First-principles data

interstitial O in a TiN(001)/m-HfO$_{2}$(010)/TiN(001) stack, m-HfO$_{2}$, interface 1, distance to outer electrode plane 4.1 Å, defect density 9.4×10¹³/cm² by r²SCAN (remark: one site in one model; includes another atom's leaving its site; includes a wider rearrangement of the stack; only one void was searched; not checked against measurements) => formation energy with E$_{F}$ at the electrode Fermi level, relative to O$_{2}$ molecules -6.33 eV